Calculated properties

CsMg₂Pb₂As₃ (Pmmm), same cell size and shape as CsMg₂Cd₂As₃ | LDA | theoretical band gap E_g: 0.0 eV
CeFeSi2 (Cmcm) | HSE06 | theoretical band gap E_g: 0.0 eV
CClN (I4mm) | HSE06+D3 | theoretical band gap E_g: 7.1 eV
BaCu₂O₂ (I4₁/amd), same cell size and shape as SrCu₂O₂ | GW (G0W0@r2SCAN) | theoretical band gap E_g: 1.9 eV